formula, space group, system, theory, remark, result
Zr₃B₂, P4/mbm, -, AM05, -, density of states within about 0.2 eV of the Fermi level 1.044 states/eV per atom
Pt₂NiTi₃, R3m, -, r²SCAN, -, density of states within about 0.2 eV of the Fermi level 1.026 states/eV per atom
PdAu₃Sn₆, P3m1, (0001) plane strained biaxially by -0.8%, r²SCAN, "doubtful: the average over energy may be far from the value at the Fermi level itself, and can even change the other way", density of states within about 0.2 eV of the Fermi level 0.397 states/eV per atom
tetragonal dimolybdenum boride, -, -0.5% strain applied along the [001] axis, GGA-PBEsol, -, "density of states within about 0.2 eV of the Fermi level 0.697 states/eV per atom; energy relative to the unstrained cell 0.371 meV/atom; uniaxial stress, positive in tension -1.832 GPa"